DFT results

According to MS0, Ir substituting for Co in MgTaRuCo in F-43m (1 in 8) has an electronic DOS in a window of about ±0.4 eV centered on the Fermi energy of 0.244 states/eV per atom. According to rev-vdW-DF2, Zr2Pd9Ge (zirconium palladium germanide) in #123 has an electronic DOS in a window of about ±0.4 eV centered on the Fermi energy of 0.218 states/eV per atom. According to SG4, ZrCoSi (zirconium cobalt silicide) in #62 has an electronic DOS in a window of about ±0.4 eV centered on the Fermi energy of 0.713 states/eV per atom. At the hybrid DFT (HSE06) level, a neutral indium monovacancy (VIn) in intermetallic La3RhPt2In3 in #157 (27 atoms per supercell) shows an electronic DOS in a window of about ±0.4 eV centered on the Fermi energy of 0.591 states/eV per atom. According to hybrid DFT (HSE06), tellurium replacing phosphorus (TeP) in Ti2PBi in #194 (1-in-8 replacement) has an electronic DOS in a window of about ±0.4 eV centered on the Fermi energy of 0.346 states/eV per atom. At the DFT (r2SCAN) level, chromium replacing germanium (CrGe) in Ni2Ge (nickel germanide) in #194 (16.7% Cr doping) shows an electronic DOS in a window of about ±0.4 eV centered on the Fermi energy of 0.656 states/eV per atom, a spin polarisation in the vicinity of the Fermi level of 13.88 %, a M_tot per cell of 3.893 Bohr magnetons and a maximum site-projected spin moment of 2.968 Bohr magnetons. According to AM05, intermetallic In3GaBi4 in #215 has an electronic DOS in a window of about ±0.4 eV centered on the Fermi energy of 0.465 states/eV per atom. According to DFT (LDA), Pd substituting for Ag in AuAg2 in I4/mmm (1 in 18) (remark: doubtful) has an electronic DOS in a window of about ±0.4 eV centered on the Fermi energy of 0.246 states/eV per atom.